Calculated properties

PtMnO₄ [I4₁md, tetragonal], element: Mn; r2SCAN+U; Mn EFG V_zz: 2.47 10²¹ V/m²; manganese quadrupole asymmetry parameter: 0.19; ⁵⁵Mn nuclear quadrupole coupling constant: 19.73 MHz; highest ⁵⁵Mn NQR frequency: 5.88 MHz